Calculated properties

polar orthorhombic (Pca21) HfO2 with La on 6.25% of the cation sites and W on 3.12% of the cation sites (stress-free, one quasi-random Hf29La2WO64 cell) was studied in HSE (remark: not checked against measurements), where its B_VRH equals 185 GPa and its polycrystalline shear modulus in the Hill approximation equals 102 GPa.
Within LC-ωPBE-D3(BJ)/SMD//B3LYP-D4, the aqueous oxidation of the Si-H bond of Si(OSiH3)2(SiH3)-H (a cluster model of silicon's native oxide) by H2O2 with F⁻ (3 further explicit waters, etchant at 1 mol/L, its parts already together, multistep oxidation) (remark: this method missed its lab check) is found to have a G_rel of the reactant complex (RC) at 25 °C, with the infinitely separated reactants set to zero of 35.4 kJ/mol, a G(TS1) − G(separated reactants) for Si–O bond formation with H transfer at 25 °C of 52.3 kJ/mol, a Gibbs free energy of the intermediate (adduct) relative to the separated reactants at 25 °C of 47.4 kJ/mol, a Gibbs free energy change from the separate reactants to transition state 2 (O–H bond formation, Si–H and O–O bond rupture, H transfer) at 25 °C of 108.5 kJ/mol and a G(product complex) − G(separated reactants) at 25 °C of -433.8 kJ/mol.
Within r²SCAN, an additional atom of titanium in C1 Mo1 [P-6m2, #187] (having taken the site of one Mo, which it pushed off) is found to have a q_Bader(Ti) of 1.53 e, a Ti magnetic moment of 0 μ_B, a defect relaxation volume of 17.6 Å3, a minimum Ti-C distance of 2.04 Å and a minimum Ti-Mo distance of 2.31 Å.
Within DD-r2SCAN, a Ta_Hf-S_O pair in monoclinic HfO2 [P2_1/c, #14] (in its lowest form at each charge) (remark: not checked against measurements) is found to have a (0/−1) thermodynamic transition level above the valence band edge of 5.33 eV, a pressure coefficient of the (0/-1) charge transition level with respect to the valence band edge of 20 meV/GPa and a pressure dependence of the (0/-1) level depth below EC, d(EC − ET)/dP of -12 meV/GPa.
Within one-shot HSE06 on r2SCAN+rVV10 orbitals and geometries, a free-standing (-111) film of 6 cation layers cut from monoclinic (P21/c) Hf0.5Zr0.5O2 (Hf and Zr in alternate planes, bare, doped with 1 Ca for Hf and 1 O vacancy per 44 Å² cell, dopants in the second cation layer) (remark: not checked against measurements; includes a move of the O vacancy to the surface) is found to have an E_sol per Ca (rocksalt CaO → monoclinic HfO2) of 0.492 eV per Ca.
Within HISS, N in place of O near the interface of amorphous SiO2 atop amorphous InGaZnO4 in model 2 (3.5 Å into the amorphous InGaZnO4 from interface 2) (remark: one site in one model; includes a wider rearrangement of the stack; an unsure charge correction; its depth differs with its charge; the same calculation in HSE06 missed its lab check) is found to have a defect level (+5/+3) above EV of a-InGaZnO4 of 1.37 eV.
A C atom (bonded to 3 H and N; one of 6 alike) of intact adsorbed SiH(NMe2)3 on bare CoSi2(111), ending in a Si-Co-Si trilayer (coverage 0.91 per nm²) was studied in RPBE ΔSCF on r2SCAN+rVV10 geometries (remark: not checked against measurements; at best metastable, as a reacted form is lower; the hole is probably overscreened in this small cell), where its work-function-corrected C 1s BE shift (adsorbate-free surface Φ added) relative to C coordinated to 3 H and one N in tris(dimethylamino)silane (TDMAS) vapor equals 0.10 eV.
A Li_i-Zr_Si pair in alpha-quartz SiO2 [P3_221, #154] (charge 0, spin 1/2, about C2 symmetry, nucleus: O with 2 Si at 1.62 Å, 3.51 Å from the atom with the most spin, mean of 2 alike) was studied in r2SCAN on HSE06 geometries, where its ¹⁷O nuclear quadrupole coupling e²Qq/h equals -5.22 MHz and its Voronoi spin population of the atom equals 0.007 electrons.
nitrogen ingress at the stepped (211) face of iridium (the most weakly bound atom of an adsorbed layer of 9.6 N atoms/nm² (7 per cell), with the others left on the surface, from its most stable site up to 2.15 Å deep to that 2.15 to 4.3 Å deep) was studied in rev-vdW-DF2 + harmonic transition-state theory (remark: not checked against measurements), where its common logarithm of the first-order rate constant (s⁻¹) at 200 °C equals -6.3, its common logarithm of the first-order rate constant (s⁻¹) at 300 °C equals -2.9 and its common logarithm of the first-order rate constant (s⁻¹) at 400 °C equals -0.5.
Cr on B's site in cubic BAs [F-43m] (in its lowest form at each charge) was studied in r²SCAN (remark: not checked against measurements), where its (0/−1) thermodynamic transition level above the valence band edge equals 1.04 eV, its pressure coefficient of the (0/-1) charge transition level with respect to the valence band edge equals 5 meV/GPa and its pressure dependence of the (0/-1) level depth below EC, d(EC − ET)/dP equals -12 meV/GPa.
Within PBEsol ΔSCF on r2SCAN+rVV10 geometries, a C atom (in CH3; bonded to 3 H, and to Ta of the surface) of reacted CH3F (split into CH3 (on Ta) and F (on Ta)) on distorted cubic TaN(100) without adsorbates (coverage 0.65 per nm²) (remark: its lab check passed, but had no case like this; the thin slab distorts; the surface is metastable, as it has a lower form; the slab is probably too thin, so it may be 0.4 eV off; other products may be lower) is found to have a C 1s binding energy (referenced to the Fermi level, calibrated to one measured line) of 283.14 eV.
An In atom (bonded to 4 O; to 5 O without the defect; 2.04 Å from the defect) at an O vacancy with one H 2.5 Å away (charge -1; as H on metal; the missing O was bonded to 4 In; the metals nearest to the vacant site are In at 1.9 Å, In at 2.0 Å, In at 2.0 Å, In at 2.4 Å and In at 3.7 Å) in amorphous phase of In-Ga-Zn-O with 4:1:1 cation stoichiometry was studied in r²SCAN (remark: such values missed their lab check, which had only other elements; a learned potential made the glass; the structure isn't a minimum in HSE06; it may ionize in a larger cell; metals trap two of the electrons, and in HSE06 such forms are almost never as stable as charge +1; includes a lasting rearrangement of the glass), where its QCC C_Q for In-115 equals 193 MHz and its quadrupole asymmetry parameter η equals 0.33.
A V_Si-V_O pair in zircon (ZrSiO4) (charge -3, spin 1/2, about Cs symmetry, nucleus: Zr with 7 O at 2.00 to 2.36 Å, 3.71 Å from the atom with the most spin) was studied in DD-PBE0 on HSE06 geometries (remark: hardly checked against measurements for such a metal; the orbital term is left out, and may be large; the isotropic part lacks core polarization), where its ⁹¹Zr anisotropic hyperfine coupling constant b (A∥ = a + 2b) equals -7.67 MHz.
Within r²SCAN, Co diffusion along the coincidence interface of Cu(111) with N-terminated WC-type TaN(0001) (matched at 4:3 surface cells, rotated by 30°, TaN strained by -0.6% and -0.6%) (remark: this method missed its lab check; an idealized interface) is found to have a Q along [-101] (formation + migration) of 1.21 eV, a Q along [1-21] (formation + migration) of 1.21 eV, an activation energy in the easiest direction minus the bulk value of -0.78 eV and a minimum Qgb plus segregation energy, relative to lattice diffusion of -1.17 eV.
the aqueous cleavage of the Si-O bond of Si(OH)3-OAl(OH)3⁻ (a cluster model of a silicate of Al) by water (helped by H3PO4) (3 further explicit waters, etchant at 1 mol/L, associative path) was studied in ωB97M-V/SMD//B3LYP-D4 (remark: this method missed its lab check; in ωB97M-V/SMD it lies below a neighboring minimum, so is no barrier from that side; includes the metal's uptake of water; the metal may hold too few waters; forms with a further bridge, which can be much lower, were left out), where its G(TS1) − G(separated reactants) for Si–O bond formation with H transfer at 25 °C equals 53.7 kJ/mol and its relative Gibbs energy of TS2 (hydrogen transfer, 25 °C, separated reactants as zero) equals 48.3 kJ/mol.
Within r²SCAN, oxygen vacancy near the HfO2/Ge(001) interface (2.3 Å into the amorphous HfO2 from interface 2, the lower (001) face of Ge against HfO2, at a site bonded to 3 Hf, Fermi level at the VBM of Ge, against O2 molecules) (remark: one site in one model; a lower structure may be missing; not checked against measurements) is found to have a defect formation energy in charge state +2 of 2.22 eV.
The reaction Si-O + CH3OH → Si-OCH3 + H-O of one molecule with one Si-O bond in OSG network (SiCOH) of composition Si22C22O33H66 with as many CH3 groups as silicon atoms (at one 1.63 Å bond picked as typical, with the attacked Si bonded to 3 O and 1 C, and the leaving O to 2 Si at an angle of 148° to the bond, in the product) was studied in r2SCAN+rVV10 (remark: the glass is a bond-switching model), where its net Bader charge of the silicon atom under attack equals 3.14 e, its QTAIM charge of the leaving O atom equals -1.50 e, its net Bader charge on the reacting molecule's O equals -1.39 e and its transferred-H Bader charge equals 0.67 e.
CH3OH(ads) on Rh(111) (1.9 CH3C5H4/nm² preadsorbed) (1.57 nm² cell) was studied in RPBE//rev-vdW-DF2 (remark: the same calculation in rev-vdW-DF2 missed its lab check on clean surfaces; the clean surface's cell may differ in width; it binds differently on the clean surface), where its change in E_ads with respect to the pristine surface (positive = less strongly bound) equals 0.13 eV.
Within r2SCAN+rVV10, In_3/CH3–Si(111) (one CH3 on each top-layer Si atom) (unreacted with the surface) (remark: this method missed its lab check) is found to have a total energy difference, heaped or upright configuration minus flat-lying configuration of 0.04 eV.
Within PBEsol on HSE06 geometries, Nb_Mg in Mg1 O1 [Fm-3m, #225] (charge +2, spin 1/2, about D4h symmetry, nucleus: Nb with 6 O at 2.00 to 2.09 Å, part of the defect and with the most spin) (remark: transition-metal guests' couplings missed their lab check; the orbital term is left out, and may be large) is found to have a dipolar ⁹³Nb hyperfine coupling T (A∥ = A_iso + 2T) of -104 MHz.
Within r²SCAN, substitutional Mn solute on the Hf site at the (0001) deformation fault (I2) in Hf [P6_3/mmc, #194] is found to have a m_Mn at the fault-plane nearest site of 3.97 μ_B and a μ(Mn) far from the fault of 3.97 μ_B.
Within DD-RSH-CAM, interstitial Ru in luzonite Ga3AlAs4 [P-43m] (an ordered alloy) (remark: a lower state may be missing; this method missed its lab check on levels) is found to have an E_ZPL (electron capture, initial charge +1) of 1.26 eV, a Franck–Condon relaxation energy on electron trapping by the +1 charge state of 0.19 eV, an average phonon energy for electron capture in charge state +1 of 24 meV, a lower-bound estimate of the Huang–Rhys parameter S for electron trapping in charge state +1 of 8.2, a configuration-coordinate crossing-point barrier for electron capture by the +1 charge state of 1.46 eV and a photoluminescence peak energy for radiative recombination of a conduction-band electron with the defect in charge state +1 of 1.07 eV.
Si on Y's site in cubic Y2O3 [Ia-3] (on the Y site with 6 O neighbours at a mean 2.28 Å, net spin 0 μB at charge -1 and 1 μB at charge -2, in a metastable form at charge -1) was studied in HISS (remark: it has rearranged away from the named sites; the host also self-traps holes; such values missed their lab check), where its photon energy of vertical emission on hole capture at charge -2, if radiative equals 4.33 eV.
Within r²SCAN, a Zn atom (bonded to 4 O; 2.77 Å from the defect) at an O vacancy (charge +2; the missing O was bonded to 1 Ga and 3 Zn; nearest metals Ga at 2.1 Å, Zn at 2.7 Å, Zn at 2.8 Å, Zn at 2.9 Å and Ga at 3.2 Å) in amorphous ternary oxide containing gallium and zinc in a mole ratio of 1 to 1 (remark: such values missed their lab check; a learned potential made the glass; includes a lasting rearrangement of the glass) is found to have a ⁶⁷Zn C_Q of -17.9 MHz and a quadrupole asymmetry parameter η of 0.73.
Within HSE, a near-interface V_Si at the polar faces of 4H-SiC under nitrided SiO2 (3.8 Å into the 4H-SiC from interface 2, the C face, (000-1), of 4H-SiC against nitrided SiO2, at a site bonded to 4 C) (remark: one site in one model; the defect moves or rebonds away from this site; its rebonding leaves an atom further out short of a bond) is found to have a M_tot (spin) for charge state +1 of 1 μ_B, a nearest C–C spacing across the vacancy for q = +1 of 1.57 Å and a max. Hirshfeld spin per atom (C, q = +1) of 0.48 μ_B.
A Ga atom (bonded to 4 O; 3.59 Å from the defect) at an O vacancy holding one H (charge +1; as H on metal; the missing O was bonded to 2 Ga and 1 Zn; nearest metals Zn at 1.7 Å, Ga at 1.8 Å, Ga at 3.1 Å, Ga at 3.3 Å and Ga at 3.3 Å) in amorphous ternary oxide containing gallium and zinc in a mole ratio of 2 to 1 was studied in r²SCAN (remark: not checked against measurements; a learned potential made the glass; without the cell's charged background, about 0.2 eV higher per unit of positive charge; with the core hole its sign may differ), where its initial-state chemical shift of the Ga 1s binding energy from its mean in the defect-free film equals -0.28 eV and its Ga 1s binding energy shift in the initial-state approximation, relative to the same atom without the defect equals -0.18 eV.
an additional iridium atom in the amorphous La2Hf2O7 matrix (charge 0, mean over cells) was studied in HSE06 on r2SCAN geometries (remark: not checked against measurements; a learned potential made the glass), where its energy barrier to migrate 10 Å from the most stable site equals 2.11 eV.
A surface Zn atom (bonded to 3 O, and to O of the adsorbate; 1.5 Å below the adsorbate-free surface's top heavy atom) beside the adsorbed product of the step O-Sn(iPr)(NMe2)2* + H2O → O-Sn(iPr)(NMe2)(OH)* + HNMe2 (earlier: Sn(iPr)(NMe2)3 binds at O-H and loses NMe2 as HNMe2) on ZnO(0001) (wurtzite, hydroxylated, 5.6 bridging OH/nm²) (coverage 0.92 per nm²) was studied in r2SCAN ΔSCF on r2SCAN+rVV10 geometries (remark: its lab check passed, but had no case like this; the slab has an unscreened polarization field; the slab's own field lowers the top's lines by roughly 0.2 eV against the substrate's; its calibration, in a metal, may not carry over; the product may have lower forms), where its Zn 2p3/2 core-level binding energy (CLBE, from the surface's pre-adsorption vacuum level, aligned to one measured peak) equals 1023.99 eV.
Li_i in cristobalite-like GeSe2 [I-42d, #122] was studied in HSE (remark: the carriers may be the host's own; a lower state may be missing; a further charge may be stable; this method missed its lab check), where its sole stable charge state equals 1 e.
Within ωB97X-D3(BJ), gaseous PtHBrCl2(CO) is found to have a total dipole moment of 4.00 D.
Within RPBE on r2SCAN geometries, Ir in solid solution in Pd2 Si1 [P-62m, #189] (rich limits set by the pure elements or spontaneous vacancies, ignoring other compounds) (remark: the same calculation in r2SCAN missed its lab check) is found to have an activation energy for Pd-vacancy-mediated diffusion at equilibrium under Pd-rich conditions, referenced to the most stable site of 2.67 eV and an activation energy for Pd-vacancy-mediated diffusion at equilibrium under Si-rich conditions, referenced to the most stable site of 1.68 eV.
An O atom (bonded to 3 Ga; 3.28 Å from the defect) at interstitial H (charge -1; as a hydroxyl; nearest metals Ga at 2.3 Å, Ga at 2.5 Å, In at 2.6 Å, Ga at 2.6 Å and In at 2.9 Å) in amorphous In-Ga oxide (In:Ga = 1:1) was studied in LAK on r2SCAN geometries (remark: such values missed their lab check; a learned potential made the glass; metals trap two of the electrons, and in HSE06 such forms are almost never as stable as charge +1; includes a lasting rearrangement of the glass), where its ¹⁷O quadrupole coupling constant (C_Q) equals 5.07 MHz.